Simulation summary

Compound; Space group; Method; Remark; Highest phonon wavenumber at q = 0 (without LO–TO splitting) [1/cm]
W₄Mo₂C₃; Cm; MACE-MPA-0 (machine-learned potential); without LO-TO splitting; 613
Ta3W2Mo; P3m1; DFT (PBEsol); without LO-TO splitting; 230
BaMgY₂O₅; Immm; DFT (PBEsol); without LO-TO splitting; 845
CdZn₂STe₂; I4̄m2; DFT (PBEsol); without LO-TO splitting; 255
Ag2ClF2; Fddd; DFT (PBEsol); without LO-TO splitting; 357
Ca₂Ge₃O₈; C2/m; DFT (PBEsol); without LO-TO splitting; 683
MgYSc; P4/nmm; PET-MAD-S 1.6 (machine-learned potential); without LO-TO splitting; 233
LaMn₂GeSi; I4mm; SevenNet-0 (machine-learned potential); without LO-TO splitting; 342
ZrPtCuAl; F4̄3m; EAM (force field); without LO-TO splitting; 217
FePtCu₂; P4mm; MACE-MPA-0 (machine-learned potential); without LO-TO splitting; 228
TaW₂Mo; P4mm; PET-OMat-S (machine-learned potential); without LO-TO splitting; 241
Fe₈Ga; I4/mmm; MACE-MPA-0 (machine-learned potential); without LO-TO splitting; 246